{"compound": "Pt3Ag5", "space_group": "Cmmm, #65", "system": "strained +4.5% in shear between [100] and [010]", "method": "DFT-LDA", "DOS within ~0.2 eV of EF [states/eV per atom]": 0.481}
{"compound": "CaPtAl2", "space_group": "Cmcm, #63", "method": "PBEsol+U+SOC", "DOS within ~0.2 eV of EF [states/eV per atom]": 0.407}
{"compound": "AlW5", "space_group": "C2/m, #12", "method": "EAM (force field)", "remark": "without LO-TO splitting", "highest optical phonon frequency at Γ [cm⁻¹]": 320}
{"compound": "Ni2CoCuSn4", "space_group": "P-3m1", "method": "SevenNet-l3i5 (machine-learned potential)", "isotropic shear modulus μ (Hill approximation) [GPa]": 19.69, "VRH Young's modulus [GPa]": 55.58, "C11 [GPa]": 122.3, "C12 [GPa]": 110.3, "C13 [GPa]": 83.36, "C33 [GPa]": 145.2}
{"compound": "BaSrF2", "space_group": "R-3m, #166", "method": "PET-MAD-S 1.6 (machine-learned potential)", "isotropic shear modulus μ (Hill approximation) [GPa]": 19.70, "VRH Young's modulus [GPa]": 49.87, "C11 [GPa]": 62.25, "C12 [GPa]": 20.20, "C13 [GPa]": 20.40, "C33 [GPa]": 73.25}
{"compound": "Y4PdNi2Zn", "space_group": "R-3m, #166", "method": "DFT (PBEsol)", "heat of formation [eV atom⁻¹]": -0.47}
{"compound": "CaSiP2O8", "space_group": "C2/c, #15", "system": "ε_[001] = -3.6%, uniaxial", "method": "HSE06 hybrid DFT", "theoretical bandgap energy [eV]": 7.80}
{"compound": "MnPt7", "space_group": "I4/mmm, #139", "method": "MACE-MPA-0 (machine-learned potential)", "bulk modulus B [GPa]": 244}
{"compound": "Mg4Hg4S7Se", "space_group": "P3m1, #156", "method": "TASK", "me* [m_0]": 0.21}
{"compound": "YScCO", "space_group": "R-3m, #166", "method": "DFT (PBEsol)", "remark": "doubtful: the gap is so narrow that the bands may be inverted", "hole eff. mass (directional harmonic avg.) [m_0]": 0.348}
{"compound": "copper(II) hexafluorozirconate", "space_group": "R-3, #148", "method": "HSE06 hybrid DFT", "magnetization M [μ_B/atom]": 0.12}
{"compound": "Ti2Co2In", "space_group": "P4/mbm, #127", "method": "r2SCAN meta-GGA", "volume per atom [Å³/atom]": 14.4}
{"compound": "Cd5Hg3Se6Te2", "space_group": "R3m, #160", "method": "r²SCAN+D3(BJ)", "volume per atom [Å³/atom]": 30.1}
{"compound": "YZnSn", "space_group": "P6_3/mmc, #194", "system": "(0001) plane strained biaxially by +1%", "method": "r²SCAN+D3(BJ)", "remark": "doubtful", "ΔE vs. the undeformed cell [meV per atom]": 1.943}
{"compound": "InGeP", "space_group": "P6_3mc, #186", "method": "MS2", "DOS within ~0.2 eV of EF [states/eV per atom]": 0.383}
{"compound": "C6H2B2Cl2O4", "space_group": "P-1, #2", "system": "under 2 GPa", "method": "HSE06+D3", "theoretical minimum vertical band gap [eV]": 4.511}